DFT (PBEsol) run on Hf2ZrSi3N8 (space group P1) finished: electron effective mass = 1.02 m_0